Formula  Symmetry  System  Theory  Remark  Result
Sc2InC MAX phase  -  -  r2SCAN meta-GGA  -  formation energy from the elements -0.68 eV/atom
Mg4B6O12Te  I-43m, No. 217  -  HSE06 hybrid DFT  -  theoretical bandgap 6.42 eV
Pa2Ni2In  P4/mbm, No. 127  -  r2SCAN meta-GGA  -  v_F 3.11 10⁵ m/s
GeO (germanium monoxide)  P212121, No. 19  (010) surface plane  r2SCAN meta-GGA  -  ionization energy 5.57 eV
MgFe2O4  Fd-3m  (100) surface  r2SCAN+U  may be polar  surface energy per unit area 1.48 J m-2
BaPbLuTaO6  R3, No. 146  -  r2SCAN meta-GGA  -  modulus of rigidity (G) 68 GPa; Young's modulus (Y) 169 GPa
ZrSnTe3  P21/m, No. 11  -  HSE06 hybrid DFT  -  net magnetization 0.00 μB per atom
TiSnO4  Cmm2  -  r2SCAN meta-GGA  -  static ε_r 28.6
FeSbTe  P21/c, No. 14  (001) surface plane  r2SCAN meta-GGA  -  WF 4.67 eV
MgSb2  I4122, No. 98  temperature: 900, bands: hse06, carriers: electrons, doping: 19  strained cells' stresses (r2SCAN+rVV10)  -  longitudinal elastic modulus (AMSET input) 53 GPa
Sc4Ir8GaAl2Sn  P4/mmm, No. 123  -  DFT (PBEsol)  -  bulk modulus B 210 GPa
Zn(NO2)F3  P63/m, No. 176  -  BSE on r2SCAN  -  N K-edge XLD 23.04 Mb; energy of the first N K-edge peak below the conduction band minimum (BSE) 8.5 eV
ScZr3Be2B6  P6/mmm, No. 191  spin-orbit: if heavy  r2SCAN meta-GGA  -  300 K resistivity of 8-nm-wide square nanowires from r2SCAN, corrected for spin-orbit interaction where applicable 27.4 micro-ohm cm
TlCuO  P4/nmm  -  r2SCAN+U  -  crystal density 7.89 g/cm^3; formation energy ΔE_cp relative to the most competing phases 26 meV per atom
GdCr2SbO6  Pc  -  r2SCAN meta-GGA  -  modulus of rigidity (G) 90 GPa; Young's modulus (Y) 231 GPa
MgVO3  Cmcm, No. 63  -  r2SCAN+U  -  bulk modulus B 120 GPa
BeSi7B55As7  P1, No. 1  -  MPB, on r2SCAN+rVV10 with the gap of HSE06  the shortest wavelength that was tried  shortest wavelength with anomalous dispersion in a waveguide 626 nm
BiV2SbO8  C2, No. 5  -  r2SCAN meta-GGA  -  formation energy from the elements -2.06 eV/atom
Ba4Al6O13  I-43m, No. 217  -  an optimally tuned hybrid (PBE-based)  -  optimally tuned short-range exact-exchange fraction 24.0 %; Wannier spread Ω of the orbital used for tuning 2.12 Å²
SrPb(BO3)2  R-3, No. 148  -  HSE06 hybrid DFT  -  theoretical smallest direct band-gap energy E_g,dir 4.32 eV; theoretical band gap with SOC 3.65 eV
K3Na3CaMn12Ga4As12Te4  P-3m1, No. 164  -  r2SCAN meta-GGA  -  volume 24.9 A^3/atom
LaMoO4  C2/c  -  r2SCAN+U with independent particles and r2SCAN+U's gap, where absorption reaches 1 per μm  0.74 eV above the gap  photon energy at α = 1 × 10⁴ cm⁻¹ 1.86 eV
GeSb2Se4  R3m, No. 160  -  Meep, on r2SCAN+rVV10 with the gap of HSE06  -  WGP ER (λ = 193 nm) 12.5 dB; pass-axis transmittance of the wire grid at 193 nm 25 %
SrCa6Pd3O12  C2  -  r2SCAN meta-GGA  -  net magnetization 0.00 μB per atom
LiMnF3  R-3  -  r2SCAN+U  -  formation energy from the elements -3.00 eV/atom
CoBO3  P-31c, No. 163  (10-13) surface plane, NM calculation  r2SCAN meta-GGA  may be polar  surface energy per unit area 1.64 J m-2
CsCl-type CoBe  -  NM calculation  r2SCAN meta-GGA  -  formation energy from the elements -0.16 eV/atom
AlB2-type niobium diboride  P6/mmm, No. 191  -  Meep, on r2SCAN  -  WGP ER (λ = 365 nm) 16.6 dB; pass-axis transmittance of the wire grid at 365 nm 62 %
ScRuNOF6  Imm2  -  HSE06 hybrid DFT  -  theoretical bandgap 4.07 eV
Rb4FeCrO8  Pmn21, No. 31  -  r2SCAN+U  -  volume 18.4 A^3/atom
LaOS  Cmce  -  phonons at Γ and the response to a field (r2SCAN)  -  DC dielectric constant specified in the AMSET settings 15.3; effective energy of the polar optical phonons 45 meV
CuGa2Al2  I4/mmm  spin-orbit: if heavy  r2SCAN meta-GGA  -  logarithmic moment ω_log of the Eliashberg spectral function at the r2SCAN level, after any spin-orbit correction 13.4 meV; r2SCAN London penetration depth λ_L in the clean limit, including any SOC correction 25 nm; r2SCAN superconducting coherence length in the clean limit, including any spin-orbit correction 880 nm; relative spread of the superconducting gap over the Fermi surface (r2SCAN, with any SOC correction) 30 %; product λ⟨ω²⟩ of EPC constant and mean square phonon frequency in r2SCAN, with any SOC correction 211 meV²